Computed values

crystal  space group  case  functional  result
Zr2FeHg  P4/mmm  -  PBEsol+DMFT  largest paramagnetic-state d-shell local moment at long times 0.611 μB; instantaneous d-shell moment (maximum over sites) 1.807 μB; quasiparticle mass enhancement 1/Z 1.482
MnGa2Se4  I-4  -1.2% biaxial strain in the (001) plane  PBEsol+DMFT  largest paramagnetic-state d-shell local moment at long times 4.803 μB; instantaneous d-shell moment (maximum over sites) 4.824 μB
Nb6InSn  Pm-3  +1% [001] uniaxial strain  PBEsol+DMFT  largest paramagnetic-state d-shell local moment at long times 0.199 μB; instantaneous d-shell moment (maximum over sites) 1.755 μB; quasiparticle mass enhancement 1/Z 1.143
Ta3Nb3As3SbP2  C2  -  PBEsol+DMFT  largest paramagnetic-state d-shell local moment at long times 0.048 μB; instantaneous d-shell moment (maximum over sites) 1.731 μB; quasiparticle mass enhancement 1/Z 1.048
HfTaNbMo3  Cmm2  lattice fixed to that of TiTaNbMo3  PBEsol+DMFT  largest paramagnetic-state d-shell local moment at long times 0.096 μB; instantaneous d-shell moment (maximum over sites) 1.754 μB; quasiparticle mass enhancement 1/Z 1.058
FePtSi2  P4/mmm  -  PBEsol+DMFT  largest paramagnetic-state d-shell local moment at long times 1.112 μB; instantaneous d-shell moment (maximum over sites) 1.889 μB
WVGeSi3  Amm2  -  PBEsol+DMFT  largest paramagnetic-state d-shell local moment at long times 0.226 μB; instantaneous d-shell moment (maximum over sites) 1.825 μB; quasiparticle mass enhancement 1/Z 1.168
TiSi2C3  P3m1  at 15 GPa  PBEsol+DMFT  largest paramagnetic-state d-shell local moment at long times 0.044 μB; instantaneous d-shell moment (maximum over sites) 1.474 μB
NiPtF6  R-3  (10-10)-plane biaxial strain: +1.5%, cell clamped out of plane  PBEsol+DMFT  largest paramagnetic-state d-shell local moment at long times 1.918 μB; instantaneous d-shell moment (maximum over sites) 1.942 μB
LiNbOsSi  F-43m  -  PBEsol+DMFT  largest paramagnetic-state d-shell local moment at long times 0.000 μB; instantaneous d-shell moment (maximum over sites) 1.676 μB
Ta2PtPd  Cmmm  (001) in-plane biaxial strain of +1%  PBEsol+DMFT  largest paramagnetic-state d-shell local moment at long times 0.017 μB; instantaneous d-shell moment (maximum over sites) 0.825 μB; quasiparticle mass enhancement 1/Z 1.008
HfRhAu2  P4/mmm  -  PBEsol+DMFT  largest paramagnetic-state d-shell local moment at long times 0.074 μB; instantaneous d-shell moment (maximum over sites) 1.194 μB; quasiparticle mass enhancement 1/Z 1.038
RuPdP  P4/nmm  -  PBEsol+DMFT  largest paramagnetic-state d-shell local moment at long times 0.107 μB; instantaneous d-shell moment (maximum over sites) 1.441 μB; quasiparticle mass enhancement 1/Z 1.124
BaRu2S4O2  C2  -  PBEsol+DMFT  largest paramagnetic-state d-shell local moment at long times 0.107 μB; instantaneous d-shell moment (maximum over sites) 1.590 μB
HfMoB2  Amm2  lattice fixed to that of TaMoB2  PBEsol+DMFT  largest paramagnetic-state d-shell local moment at long times 0.014 μB; instantaneous d-shell moment (maximum over sites) 1.700 μB; quasiparticle mass enhancement 1/Z 1.053
Au3VSe4  P-43m  -  PBEsol+DMFT  largest paramagnetic-state d-shell local moment at long times 0.116 μB; instantaneous d-shell moment (maximum over sites) 1.813 μB